Simulation summary

Crystal, Space group, Theory, Result
ScRh3Ga2, Cmmm, r²SCAN, Ga 4p orbital occupancy per atom 2.1; occupied Ga 4p band center relative to the Fermi level -4.06 eV
Bi1 Cd1 F6 Li1, "P-31c, No. 163", r²SCAN, F 2p orbital occupancy per atom 5.7; occupied F 2p band center relative to the valence band maximum -2.75 eV
Ba3 Lu2 O9 W1, "P-3m1, No. 164", r²SCAN, Ba 5p orbital occupancy per atom 5.9; occupied Ba 5p band center relative to the valence band maximum -11.28 eV; Lu 5d orbital occupancy per atom 1.4; occupied Lu 5d band center relative to the valence band maximum -2.66 eV; Lu 4f orbital occupancy per atom 14; occupied Lu 4f band center relative to the valence band maximum -1.47 eV
C7H9ClN4O4S, P-1, r²SCAN+rVV10, N 2p orbital occupancy per atom 3.5; occupied N 2p band center relative to the valence band maximum -6.11 eV; S 3p orbital occupancy per atom 4.4; occupied S 3p band center relative to the valence band maximum -1.03 eV; Cl 3p orbital occupancy per atom 1.4; occupied Cl 3p band center relative to the valence band maximum -8.21 eV
Al4 Cu15 Zn1, "P4/mmm, No. 123", r²SCAN, Cu 3d orbital occupancy per atom 9.8; occupied Cu 3d band center relative to the Fermi level -3.45 eV; Zn 3d orbital occupancy per atom 10; occupied Zn 3d band center relative to the Fermi level -7.69 eV; Al 3p orbital occupancy per atom 2.8; occupied Al 3p band center relative to the Fermi level -4.12 eV
Fe1 Ga2 La1, "Cmmm, No. 65", r²SCAN, La 5d orbital occupancy per atom 2.1; occupied La 5d band center relative to the Fermi level -2.03 eV; La 4f orbital occupancy per atom 0.1; occupied La 4f band center relative to the Fermi level -1.43 eV; Fe 3d orbital occupancy per atom 6.6; occupied Fe 3d band center relative to the Fermi level -2.97 eV
BiAlO3, P21/c, r²SCAN, Bi 6s orbital occupancy per atom 1.7; occupied Bi 6s band center relative to the valence band maximum -8.09 eV; Bi 6p orbital occupancy per atom 1.4; occupied Bi 6p band center relative to the valence band maximum -3.57 eV; Al 3p orbital occupancy per atom 0.7; occupied Al 3p band center relative to the valence band maximum -3.91 eV
Bi1 La5 Sn2, "I4/mcm, No. 140", r²SCAN, Sn 5p orbital occupancy per atom 2.8; occupied Sn 5p band center relative to the Fermi level -1.71 eV; Bi 6s orbital occupancy per atom 1.6; occupied Bi 6s band center relative to the Fermi level -10.86 eV; Bi 6p orbital occupancy per atom 3.7; occupied Bi 6p band center relative to the Fermi level -2.46 eV
BaMgPdSn2, I-4m2, r²SCAN, Sn 5p orbital occupancy per atom 3.5; occupied Sn 5p band center relative to the Fermi level -2.06 eV
Ba1 Nb2 O11 P2, "R-3c, No. 167", r²SCAN, O 2p orbital occupancy per atom 5.0; occupied O 2p band center relative to the valence band maximum -2.54 eV
Ca8 Mg1 Rh2, "C2/m, No. 12", r²SCAN, Rh 4d orbital occupancy per atom 9.1; occupied Rh 4d band center relative to the Fermi level -1.84 eV
C13H19Cl2NO, "P-1, No. 2", r²SCAN+rVV10, N 2p orbital occupancy per atom 3.6; occupied N 2p band center relative to the valence band maximum -6.91 eV; Cl 3p orbital occupancy per atom 5.4; occupied Cl 3p band center relative to the valence band maximum -1.24 eV